Calculated properties

When spinel zinc gallium oxide is calculated with r2SCAN (on a learned potential's structures, which DFT didn't relax again where its forces were small, with any size correction from that potential's own relaxations), the migration barrier for O by vacancies is 1.24 eV.
When strontium magnesium niobate (P3̄c1, #165) (ion: O, by: vacancy, directions: 1) is calculated with r2SCAN (on a learned potential's structures, which DFT didn't relax again where its forces were small, with any size correction from that potential's own relaxations), the migration barrier for O by vacancies is 0.47 eV.